First-principles data

PBEsol predicts that tetragonal CaY2O2 (space group #139) has a N(E) within ~0.2 eV of EF of 0.657 states/eV per atom.
optPBE-vdW predicts that a (110) film of La5ScZn4 (about 8 Å thick, with Hg for the outermost Zn) has a N(E) within ~0.2 eV of EF of 1.161 states/eV per atom.